DFT results

aqueous cleavage of the Si-N bond of Si(NH2)2(OH)-NHSiH3 (a cluster model of silicon nitride) by HO2⁻ (keeping its O-O bond), associative attack at 1 molar etchant, with 3 more water molecules included explicitly; PBE0-D3(BJ)/SMD//B3LYP-D4 (remark: this method missed its lab check; in ωB97M-V/SMD it lies below a neighboring minimum, so is no barrier from that side); Gibbs free energy change from the isolated reactants to the second transition state (hydrogen transfer) at 25 °C: 21.9 kJ/mol